[r2SCAN meta-GGA] Ca4GeO8Sr2 in #139: density = 3.981 g/cm^3, mean nearest-neighbour distance = 2.205 angstrom, lattice constant a = 6.794 angstrom, cell length c = 9.688 angstrom, average nearest-neighbor distance around Ca (CN = 6) = 2.433 angstrom, average nearest-neighbor distance around Sr (CN = 6) = 2.437 angstrom
[r2SCAN meta-GGA] LaPdGa in C2/m: density = 7.897 g/cm^3, mean nearest-neighbour distance = 2.710 angstrom, lattice constant a = 10.13 angstrom, unit-cell parameter b = 4.559 angstrom, cell length c = 7.424 angstrom, conventional unit cell angle β = 129.4 °
[r2SCAN meta-GGA] AlC2SnV4 in #187: density = 6.164 g/cm^3, mean nearest-neighbour distance = 2.218 angstrom, lattice constant a = 2.987 angstrom, cell length c = 13.02 angstrom, average of the 12 shortest interatomic distances from the Al site = 2.861 angstrom
[r²SCAN+D3(BJ)] C2CdN2S2 in #14: density = 2.983 g/cm^3, mean nearest-neighbour distance = 1.465 angstrom, lattice constant a = 5.580 angstrom, unit-cell parameter b = 3.774 angstrom, cell length c = 12.10 angstrom, conventional unit cell angle β = 93.06 °
[GGA-PBEsol] pyrite-type PtP2 in Pa-3: density = 9.248 g/cm^3, mean nearest-neighbour distance = 2.254 angstrom, lattice constant a = 5.694 angstrom, average of the 4 shortest interatomic distances from the P site = 2.338 angstrom; vs measured: density 9.25 g/cm³ (pyrite), a = 5.696 Å (pyrite type)
[GGA-PBEsol] Mn3Ge4S3Se4 in R3m (remark: not the ground state): density = 5.372 g/cm^3, mean nearest-neighbour distance = 2.651 angstrom, lattice constant a = 3.777 angstrom, cell length c = 65.12 angstrom, average of the 6 shortest interatomic distances from the Mn site = 2.625 angstrom
[r2SCAN meta-GGA] ordered CdS0.8Se0.2 in #160: density = 4.904 g/cm^3, mean nearest-neighbour distance = 2.554 angstrom, lattice constant a = 4.191 angstrom, cell length c = 51.38 angstrom, average of the 4 shortest interatomic distances from the Cd site = 2.568 angstrom
[GGA-PBEsol] RbBaSrO6I in R3: density = 4.859 g/cm^3, mean nearest-neighbour distance = 2.118 angstrom, lattice constant a = 6.050 angstrom, cell length c = 17.25 angstrom, average of the 9 shortest interatomic distances from the Rb site = 3.016 angstrom